Simulation summary

With HSE06 hybrid DFT, we obtain for C₁₆H₁₆CuN₄O₈ (P1̄) a theoretical smallest direct band-gap energy Eg,dir of 2.44 eV.
With r2SCAN meta-GGA, we obtain for Y2PdPt5 (Pbam) a volume per atom of 17.2 Å3/atom.
With r2SCAN meta-GGA, we obtain for La₂CuInS₅ (lanthanum copper indium sulfide) (Pnma) a me* along b of 0.39 m_0, a me*[100] of 0.83 m_0 and a me*[001] of 2.2 m_0.
Calculations on Rb₂SrMgBr₆ (rubidium strontium magnesium bromide) (P2₁/c) with r²SCAN+rVV10 shifted to the HSE06 gap yield a direct-transition absorption onset at α = 1 × 10⁴ cm⁻¹ of 5.66 eV, a theoretical E_onset − Eg of 0.11 eV, a direct-transition absorption onset at α = 10 × 10⁴ cm⁻¹ of 6.34 eV, an absorption coefficient at 589 nm from direct transitions of 0.00 per μm and an ideal solar cell efficiency for a 0.5 μm thick absorber with direct absorption only of 0.0 %.
Calculations on intermetallic La₂MgFe₂ (Cmmm) with r2SCAN meta-GGA yield a La local moment of -0.26 Bohr magnetons and a Fe local moment of 2.76 Bohr magnetons.
With r2SCAN meta-GGA, we obtain for Y₃RhSi₂ (yttrium rhodium silicide) (Pnma) an average net Bader charge per Y atom of 1.60 e, an average net Bader charge per Rh atom of -1.60 e and an average net Bader charge per Si atom of -1.61 e.
Calculations on VWO₄ (vanadium tungsten oxide) (P1̄) with r²SCAN+U yield a principal component of the electric field gradient at the vanadium site of -7.40 ×10²¹ V/m², a ηQ(V) of 0.41, a magnitude of the V quadrupole coupling constant of 9.30 MHz, a highest ν_NQR(V) of 1.96 MHz, a principal component of the electric field gradient at the tungsten site of 6.36 ×10²¹ V/m² and a ηQ(W) of 0.26.
With r2SCAN meta-GGA, we obtain for CuGe₁₂Si₁₆P₃ (P1) an n-type DOS effective mass of 0.71 m_0, an effective density of states for electrons at T = 300 K of 1.5e+19 per cm³, an energy offset of the second conduction band from the first of 0.19 eV, a mh of 0.37 m_0, a valence-band density-of-states effective mass of 0.88 m_0 and an effective density of states in the valence band at 300 K of 2.1e+19 per cm³.
Calculations on YCrTiO5 (Pbam) with r²SCAN+U yield a hole mass along the b-axis of 6.8 m_0, a hole mass along the a-axis of 12 m_0 and an effective hole mass along the crystallographic c axis of 28 m_0.
Calculations on the 193Ir Mössbauer spectrum of Ca2Ir3CuSi4 (P-4m2) with r2SCAN meta-GGA yield a site-averaged isomer shift δIS (rel. to Ir metal) of 1.27 mm/s.
Calculations on CsNbSBr₄ (C2) with r²SCAN+rVV10 yield a band-gap shift per unit pressure of -133 meV/GPa, a theoretical band-gap deformation potential dE_g/d ln V of 1.77 eV, a theoretical aV (lowest direct gap) of 0.77 eV and an inverse volume compressibility of 13.3 GPa.
Calculations on Ca₃LaRhO₆ (calcium lanthanum rhodium oxide) (R3̄c) with r2SCAN meta-GGA yield a band-gap shift per unit pressure of 11.1 meV/GPa, a theoretical band-gap deformation potential dE_g/d ln V of -1.29 eV, a theoretical aV (lowest direct gap) of -1.37 eV and an inverse volume compressibility of 117 GPa.
Calculations on Ra₃In₂O₆ (radium indium oxide) (I4/mmm) with r2SCAN meta-GGA yield a principal component of the electric field gradient at the indium site of 3.30 ×10²¹ V/m², a ηQ(In) of 0.00, a magnitude of the In quadrupole coupling constant of 61.6 MHz and a highest ν_NQR(In) of 10.3 MHz.
Calculations on intermetallic MnFeZnGa (I4̄m2) with r2SCAN meta-GGA yield a 3d-projected local density of states at the Fermi level per eV per manganese atom of 0.36, a 3d-projected local density of states at the Fermi level per eV per iron atom of 0.64, a 3d-projected local density of states at the Fermi level per eV per zinc atom of 0.011, a 4s-projected local density of states at the Fermi level per eV per gallium atom of 0.027 and a 4p-projected local density of states at the Fermi level per eV per gallium atom of 0.23.
With r2SCAN meta-GGA, we obtain for Sm₃Si₂O₈Cl (Pnma) a hole mass along the a-axis of 1.5 m_0, an effective hole mass along the crystallographic c axis of 3.5 m_0 and a hole mass along the b-axis of 47 m_0.
Calculations on RuIrPd (P3m1) with r2SCAN meta-GGA yield a N(EF) including spin-orbit coupling of 1.05 per eV per atom.